crystal  space group  functional  result
KLiSnAs2  C2/m  r²SCAN+rVV10 shifted to the HSE06 gap  long-wavelength index of refraction 2.97; optical permittivity ε_opt 8.85; n(589 nm) 3.08; long-wavelength Δn 0.557; refractive-index anisotropy at 589 nm 0.301; direct absorption onset at α = 1 μm⁻¹ 0.67 eV
Ba3Al3As5  R-3c  r²SCAN+rVV10  5p-projected electron count per Ba site in the occupied bands 6.0; centroid of the occupied Ba 5p PDOS (E_VBM = 0) -13.39 eV; 3p-projected electron count per Al site in the occupied bands 1.9; 4s-projected electron count per As site in the occupied bands 1.6; centroid of the occupied As 4s PDOS (E_VBM = 0) -10.09 eV; 4p-projected electron count per As site in the occupied bands 4.3
Zr2PdGa  Amm2  r2SCAN  imaginary dielectric function ε2 (interband only) at 3 eV 13; imaginary dielectric function ε2 (interband only) at 5 eV 8.8
Bi3AlSb2O11  Pc  r²SCAN shifted to the HSE06 gap + SOC  long-wavelength index of refraction 2.23; optical permittivity ε_opt 4.98; n(589 nm) 2.31; long-wavelength Δn 0.011; refractive-index anisotropy at 589 nm 0.014; V-number 23
TiInBi  Ima2  r2SCAN  Fermi-level DOS including spin-orbit effects 0.67 per eV per atom
YSc2Mg2  Cmcm  r2SCAN  partial DOS of Y 4d states at EF per eV and Y atom 1.16; partial DOS of Sc 3d states at EF per eV and Sc atom 1.37
HfRhIrCu  Pmmm  r2SCAN  main component Vzz of the EFG tensor at Cu -2.23 ×10²¹ V/m²; quadrupole asymmetry parameter for copper 0.08; magnitude of CQ(Cu) 11.9 MHz; maximum copper nuclear quadrupole resonance (NQR) frequency 5.93 MHz
Zr6RhIn2  P-62m  r2SCAN  ΔEf -0.43 eV/atom